Calculated properties

Task: estimate the GGA-PBE result for hexagonal Li₂Ga (P6₃/mmc, hexagonal) (on the lattice of Ti2Ga).
Answer: resistivity times mean free path, ρλ (along c) 9.387 10⁻¹⁶ Ω m²

Task: estimate the GGA-PBE result for NiAs-type vanadium phosphide.
Answer: resistivity times mean free path, ρλ (along c) 12.81 10⁻¹⁶ Ω m²

Q: What does GGA-PBEsol give for rhombohedral NbTiN₂ (R3m, rhombohedral)?
A: The resistivity times mean free path, ρλ (along c) is 11.34 10⁻¹⁶ Ω m².

Q: What does GGA-PBE give for CaNi2Si2 (I4/mmm)?
A: The resistivity times mean free path, ρλ (along c) is 11.28 10⁻¹⁶ Ω m².

Task: estimate the GGA-PBEsol result for tetragonal Au₂Cu₂SnSb (I4mm, tetragonal).
Answer: resistivity times mean free path, ρλ (along c) 20.58 10⁻¹⁶ Ω m²

Q: What does GGA-PBE give for trigonal MoSi₂C₃ (P3m1, trigonal)?
A: The resistivity times mean free path, ρλ (along c) is 114.4 10⁻¹⁶ Ω m².

Q: What does GGA-PBEsol give for SrPd2Ge2 (I4/mmm)?
A: The resistivity times mean free path, ρλ (along c) is 11.57 10⁻¹⁶ Ω m².

Q: What does GGA-PBEsol give for hexagonal tungsten carbide (P6̄m2, hexagonal) (at 12 GPa)?
A: The resistivity times mean free path, ρλ (along c) is 25.79 10⁻¹⁶ Ω m².